DFT results

When K3H2F (P-3m1) is calculated with WC, the calculated band gap is 3.4 eV.
When a neutral vacancy on the H sublattice in FrAsH (C2/m) (periodic cell with 36 atoms) is calculated with r²SCAN, the mean outward shift of the defect site's first shell of neighbours is -0.158 Å and the largest shift of a host atom is 0.172 Å.
We ran SevenNet-0 (machine-learned potential) on Mg4Cd6SeS3Te6 (C2) and found that its volume is 32 Å³ per atom.
We ran HSE06 on As-site Ge (site 1 of 5) in ordered In0.25Al0.75As (P-4m2) (doped with 3.12% germanium) and found that its calculated widest gap near the Fermi level is 0.977 eV, its calculated gap between filled and empty levels is 0.000 eV and its largest spin moment on one atom is 0.226 μB.
When a (100) slab of SrMnGe (P4/nmm) (thickness t = 6.0 Å) is calculated with PBEsol+DMFT, the largest lasting moment of a d shell in the paramagnet is 2.686 μB and the largest instantaneous moment of a d shell is 3.049 μB.
We ran PBEsol on a sheet of ZrMo2Se4Te2 (remark: doubtful) and found that its work function is 4.9 eV.
We ran TASK on a (001) slab of BaIr2 (P4332) (thickness t = 10.0 Å) and found that its work function is 2.8 eV.
We ran PBE0 on a neutral vacancy on the Li sublattice in Cs2LiYI6 (Fm-3m) (periodic cell with 40 atoms) and found that its calculated widest gap near the Fermi level is 4.004 eV and its largest spin moment on one atom is 0.071 μB.
When a (010) slab of Cu2HgSiS3Se (Cm) (thickness t = 11.6 Å) is calculated with MS0 (remark: doubtful: it includes the strain energy of another functional's geometry), the surface energy is 0.4 J/m².
We ran LDA on Cu-site Sn in Cu3N (Pm-3m) (1 of 24 replaced) and found that its calculated gap between filled and empty levels is 0.000 eV.
When Nb4B2SnS (Amm2) is calculated with r²SCAN, the volume is 15 Å³ per atom.
When Zr-site Na (7-fold site) in Zr5InPb3 (P63/mcm) (1 of 20 replaced) is calculated with HSE06, the substitution energy is 1.5 eV.
We ran HSE06 on Hg substituting for Ag in Cs3KAg2Sb2 (Pm) (1 in 8) (remark: doubtful) and found that its calculated widest gap near the Fermi level is 0.785 eV and its net spin moment of the cell is 1 μB.
We ran PBEsol on neutral C at an interstitial site in Ni3Zn4 (P63/m) (28-atom supercell, Ni-rich conditions) and found that its formation energy is 2.1 eV.
When Ir-site Ru in Ti3Ir2Si3 (Cmcm) (1 of 12 replaced) is calculated with HSE06, the density of states within about 0.4 eV of the Fermi level is 0.451 states/eV per atom.
We ran r2SCAN+SOC on neutral antisite Au on the Pd sublattice (next to 10 Au and 2 Pd) in Pd3Au7 (C2/m) (30-atom supercell, Au-rich conditions) (remark: doubtful: it includes the strain energy of another functional's geometry) and found that its formation energy is -0.2 eV.
We ran PET-OMat-S (machine-learned potential) on TaNb5Te8 (Pm) and found that its transverse speed of sound in a polycrystal is 2.121 km/s and its elastic Debye temperature is 235.2 K.
When a (001) film of Sc3Ir2Ga4 (film thickness ~14 Å, plane indexed on the ordered lattice, Pb replacing the outermost Ga atoms) is calculated with rev-vdW-DF2, the work function is 4.0 eV.
When the (11-20) surface of MgBeZnTe3 (P3m1) (8.5 Å film) is calculated with r2SCAN+D3(BJ) (remark: doubtful: it includes the strain energy of another functional's geometry), the surface energy is 0.4 J/m².
When a neutral Al vacancy (site 5 of 6) in Ir3RhAl6 (P3m1) (30-atom cell, from the pure elements) is calculated with SevenNet-0 (machine-learned potential), the formation energy is 3.1 eV.
We ran LDA on Y4SbAsSe2 (P2/m) and found that its density of states within about 0.4 eV of the Fermi level is 0.370 states/eV per atom.
When the (0001) surface of NbNi3 (R-3m) (12.8 Å film) is calculated with r²SCAN, the work function is 4.9 eV.
When a (110) film of GdCrO4 (roughly 10 Å in thickness, outermost O sites occupied by S) is calculated with r²SCAN, the magnetic moment is 1.3 μB per atom.
We ran LDA on a (010) slab of La2RhSn4 (Amm2) (thickness t = 11.5 Å) (remark: doubtful: it includes the strain energy of another functional's geometry) and found that its surface energy is 1.3 J/m².